First-principles data

formula; space group; case; functional; remark; net spin moment of the cell [μB]; largest spin moment on one atom [μB]
tetragonal MnFe₂Al; I4/mmm, no. 139; Cd_Al defect, 1 in every 8 substituted; LDA; doubtful: the moment doesn't fit the electron count, so bands are partly filled on this k-mesh; 15.22; 2.046
trigonal In₆P₄AsSb; P3m1, no. 156; Sb_In⁰ defect (site 5 of 6), 36-atom simulation cell; rev-vdW-DF2; doubtful; 0.204; 0.028
monoclinic Mg₂ZrTiN₄; P2/m, no. 10; V_Zr⁰ defect, 48-atom simulation cell; r²SCAN; doubtful: the moment doesn't fit the electron count, so bands are partly filled on this k-mesh; 2.711; 0.561
tetragonal BeCu₂I₄; I4̄2m, no. 121; Pt_Cu defect, 1 in every 10 substituted; GGA-PBEsol; -; 0.981; 0.394
rhombohedral BiFeO₃; R3c, no. 161; Mn_Fe defect, 1 in every 6 substituted; LDA; -; 1; 3.872
cubic Sn₆SiO₈; F4̄3m, no. 216; Mn_Sn defect, dopant: Mn, 8.33%; mTASK; -; 5; 4.616
cubic Cs₂ScAgF₆; Fm3̄m, no. 225; V_Ag⁰ defect, 40-atom simulation cell; GGA-PBEsol; -; 1; 0.231
monoclinic RbNbOBr₄; C2, no. 5; Sr_Rb defect, 1 in every 4 substituted; r2SCAN+D3(BJ); -; 1; 0.230